Crystal; Space group; System; Method; Remark; Result
NiAl7; Fm-3m; neutral missing nickel atom (V_Ni), 64 atoms/cell; r2SCAN; -; "average outward displacement of the defect's nearest neighbors 0.065 Å; largest atomic shift in the host crystal 0.065 Å"
TaPtSSe3; P3m1; arsenic atom occupying a selenium lattice site (As_Se) (site 3 of 3), sublattice concentration 1/12; rVV10; -; electronic density of states near the Fermi level (within about 0.4 eV) 0.517 states/eV per atom
MgGeAs2; I-42d; Pt substituting for Mg, 1 in 8; r2SCAN; -; "theoretical widest gap in the density of states around EF 0.240 eV; theoretical energy of the lowest unoccupied state relative to the highest occupied state 0.049 eV"
MoPd5Ag2; I4/mmm; -; PBEsol+DMFT; -; "highest long-lived on-site d-electron moment in the paramagnetic (PM) phase 0.749 μ_B; max. d-shell μ_inst 1.982 μ_B; quasiparticle mass renormalisation 1.341"
ScHfZn2; Fm-3m; (110) surface, 6.9 Å film; r2SCAN; -; "avg. NN distance rNN 2.823 Å; extent of the slab's atomic coordinates along the surface normal 4.895 Å; shortest interatomic distance 2.804 Å"
Mg2SiO4 (magnesium orthosilicate); P-3m1; gallium atom occupying a silicon lattice site (Ga_Si), sublattice concentration 1/6; optB86b-vdW; -; "M_tot per cell 0.979 μ_B; largest atomic spin magnetic moment 0.155 μ_B"
Hf2Pt3; Fmmm; -; PBEsol; -; cell volume per atom 17.2 Å³/atom
tetragonal silver indium selenide(1 1 0) surface; -; 6.4 Å thick layer; PBEsol; -; γ_surf 0.33 J/m^2
akimotoite (magnesium metasilicate); R-3; chromium atom occupying a silicon lattice site (Cr_Si), sublattice concentration 1/8; LDA+U; -; "M_tot per cell 2.001 μ_B; largest atomic spin magnetic moment 2.181 μ_B"
La2PtPdP2; Amm2; -; TM; -; electronic density of states near the Fermi level (within about 0.4 eV) 0.436 states/eV per atom
Mg3Zr2Ga3; Pmmm; silver atom occupying a magnesium lattice site (Ag_Mg) (site 1 of 3), sublattice concentration 1/12; MACE-MPA-0 (machine-learned potential); -; energy of substitution 0.00 eV
Y3ScIn4; P4/mmm; neutral missing yttrium atom (V_Y) (14-fold site), vs. pure elements, 32 atoms/cell; HSE06; doubtful: it includes the strain energy of another functional's geometry; E_f 1.43 eV
ScBiGa4Al2N8; Pm; -; MACE-MPA-0 (machine-learned potential); -; "transverse wave speed cT in a polycrystalline solid 3.259 km/s; Debye temperature from elastic constants 465.7 K"
RhNbO4(0 1 0) surface; P2/c; 11.4 Å thick layer; BEEF-vdW; doubtful: it includes the strain energy of another functional's geometry; γ_surf 1.33 J/m^2
MgPd2Cu(1 1 0) surface; Fm-3m; 8.6 Å thick layer; r²SCAN+SOC; doubtful: it includes the strain energy of another functional's geometry; γ_surf 1.41 J/m^2
Ca2ScPd3; P4/mmm; (110) surface, 9.5 Å film; r2SCAN; -; "avg. NN distance rNN 2.781 Å; extent of the slab's atomic coordinates along the surface normal 7.767 Å; shortest interatomic distance 2.648 Å"